Computed values

crystal & case & method & largest harmonic vibrational wave number ν̃ [cm-1] \\
\hline
aqueous-phase [Al(C$_4$H$_5$O$_6$)(H$_2$O)$_4$]2+ & octahedral, singlet, ligand bound by 1 alcohol OH and 1 carboxyl O, protonated at alcohol O, carboxyl O and coordinated alcohol O; ligand, in any protonation state: L-tartrate & B3LYP-D4/C-PCM with no outer waters & 3802 \\
monocation [Mg(NH$_3$)(OH)(H$_2$O)$_4$]⁺ in water solution & geometry: octahedral, multiplicity: 1 & B3LYP-D4/C-PCM with no outer waters & 3843 \\
aqueous [Sb(C5H7O2)(OH)2] & seesaw, singlet, ligand bound by 2 carbonyl O; ligand, in any protonation state: acetylacetonate & B3LYP-D4/C-PCM with no outer waters & 3769 \\
hydrated C$_8$H$_5$O$_4$⁻ ion in solution & singlet, protonated at carboxyl O; ligand, in any protonation state: phthalate & B3LYP-D4/C-PCM with no outer waters & 3701 \\
aqueous [VF4(H2O)2]²⁻ & distorted octahedral, quartet & B3LYP-D4/C-PCM with no outer waters & 3805 \\
aqueous [Zr(NCS)(OH)3(H2O)2] & distorted octahedral, singlet, ligand bound by 1 N; ligand, in any protonation state: thiocyanate & B3LYP-D4/C-PCM with no outer waters & 3845 \\
aqueous [Co(C6H5O7)(H2O)3]⁻ & octahedral, quartet, ligand bound by 1 alcohol OH and 2 carboxyl O, protonated at coordinated alcohol O; ligand, in any protonation state: citrate & B3LYP-D4/C-PCM with no outer waters & 3829 \\
ScF$_6$³⁻ ion in water solution & geometry: octahedral, multiplicity: 1 & B3LYP-D4/C-PCM with no outer waters & 449 \\
aqueous-phase [Fe(H$_3$SiO$_4$)(H$_2$O)$_5$]2+ & octahedral, sextet, ligand bound by 1 O, protonated at O ×3; ligand, in any protonation state: silicate & B3LYP-D4/C-PCM with no outer waters & 3810 \\
aqueous [SnCl2(H2O)2] & seesaw, singlet & B3LYP-D4/C-PCM with no outer waters & 3820 \\
aqueous [Fe(CN)6]⁴⁻ & octahedral, singlet, ligand bound by 6 C; ligand, in any protonation state: cyanide & B3LYP-D4/C-PCM with no outer waters & 2180 \\
[MoF$_5$(OH)]⁻ dissolved in water & doublet state, octahedral geometry & B3LYP-D4/C-PCM with no outer waters & 3775 \\
aqueous-phase [Pt(C$_2$H$_8$N$_2$)(H$_2$O)$_2$]2+ & square planar, singlet, ligand bound by 2 amine N; ligand, in any protonation state: ethylenediamine & B3LYP-D4/C-PCM with no outer waters & 3774 \\
aqueous [NbO(OH)3(H2O)2] & distorted octahedral, singlet & B3LYP-D4/C-PCM with no outer waters & 3841 \\
monocation [Zn(C$_3$H$_6$NO$_2$)(H$_2$O)$_4$]⁺ in water solution & octahedral, singlet, ligand bound by 1 amine N and 1 carboxyl O; ligand, in any protonation state: L-alaninate & B3LYP-D4/C-PCM with no outer waters & 3830 \\
[MoF$_7$]⁻ dissolved in water & capped octahedral, singlet & B3LYP-D4/C-PCM with no outer waters & 661 \\
aqueous [Ag(NH3)3]⁺ & distorted T-shaped, singlet & B3LYP-D4/C-PCM with no outer waters & 3582 \\
monocation [Al(C$_6$H$_6$O$_7$)(H$_2$O)$_3$]⁺ in water solution & octahedral, singlet, ligand bound by 1 alcohol OH and 2 carboxyl O, protonated at carboxyl O and coordinated alcohol O; ligand, in any protonation state: citrate & B3LYP-D4/C-PCM with no outer waters & 3806 \\
aqueous C2H2O4 & singlet, protonated at carboxyl O ×2; ligand, in any protonation state: oxalate & B3LYP-D4/C-PCM with no outer waters & 3676 \\
aqueous [RuF3(OH)(H2O)2] & octahedral, triplet & B3LYP-D4/C-PCM with no outer waters & 3791 \\
aqueous [Ba(C3H2O4)(H2O)6] & distorted dodecahedral, singlet, ligand bound by 2 carboxyl O; ligand, in any protonation state: malonate & B3LYP-D4/C-PCM with no outer waters & 3852 \\
[RuO$_4$]⁻ dissolved in water & tetrahedral, doublet & B3LYP-D4/C-PCM with no outer waters & 906 \\
aqueous [Sn(C$_2$H$_3$O$_2$)(OH)$_5$]²⁻ ion & octahedral, singlet, ligand bound by 1 carboxyl O; ligand, in any protonation state: acetate & B3LYP-D4/C-PCM with no outer waters & 3802 \\
aqueous-phase [Al(HSO$_4$)(H$_2$O)$_5$]2+ & octahedral, singlet, ligand bound by 1 sulfuryl O, protonated at sulfuryl O; ligand, in any protonation state: sulfate & B3LYP-D4/C-PCM with no outer waters & 3798 \\